Simulation summary

When the (0 1 0) surface of BaMgO2 [Pnma] (5.2 Å thick) is calculated with DFT (LDA), the electron affinity is 1.56 eV.
When La3Au3As2PH3 [R3] is calculated with DFT-r2SCAN, the density is 8.927 g/cm³, the mean distance to the nearest neighbour is 2.161 Å, the lattice constant a is 7.494 Å, the lattice constant c is 13.67 Å, the mean distance from As to its 3 nearest neighbours is 2.636 Å and the mean distance from P to its 3 nearest neighbours is 2.465 Å.
We ran DFT-PBEsol on the (1 1 1) surface of vacancy-ordered double perovskite Rb2ZrCl6 (5.8 Å thick) and found that its surface energy is 0.06 J/m².
When Bi3SbSe2Te4 [Pm] is calculated with r²SCAN0 (remark: doubtful: it includes the strain energy of another functional's geometry), the energy of mixing from Sb2SeTe2 and Bi2SeTe2 in the R-3m structure is 0.781 meV/atom.
We ran DFT-HSE06 on a (11-20) film of HfZrBiSb (about 10 Å thick, with As for the outermost Bi) and found that its work function is 3.92 eV.
We ran r²SCAN+SOC on Y2AgSn [P4/mmm] and found that its density of states within about 0.4 eV of the Fermi level is 0.721 states/eV per atom.
When Cd2ZnWO6 [P21/c] is calculated with PET-MAD-S 1.6+D3(BJ) (machine-learned potential), the volume is 11.3 Å³ per atom.
When Y6As4PBi [C2/m] is calculated with PET-OMAD-S (machine-learned potential), the shear modulus (Hill average) is 46.29 GPa, the Young's modulus (Hill average) is 115.3 GPa, the highest zone-centre vibration of the computed cell is 296.5 cm⁻¹, the energy of mixing from Y6As5Bi and Y6P5Bi in the C2/m structure is -1.097 meV/atom, the Poisson's ratio (Hill average) is 0.245 and the longitudinal speed of sound in a polycrystal is 4.754 km/s.
When the (1 0 0) surface of FeAuZn [P4/nmm] (11.8 Å thick) is calculated with DFT-r2SCAN, the mean distance to the nearest neighbour is 2.536 Å, the distance between the film's outermost nuclei is 10.71 Å and the shortest distance between two atoms is 2.378 Å.
When the (10-10) surface of Y3CoAl3Sn2 [P-62m] (18.6 Å thick) is calculated with DFT-r2SCAN, the work function is 3.57 eV.
When the (11-20) surface of CuZnOS [P3m1] (10.0 Å thick) is calculated with PBEsol+DMFT, the largest lasting moment of a d shell in the paramagnet is 0.084 μB, the largest instantaneous moment of a d shell is 0.565 μB and the mass enhancement of the quasiparticles is 1.065.
We ran DFT-PBEsol on BaMnAl3 [Pm-3m] and found that its bulk modulus is 73 GPa.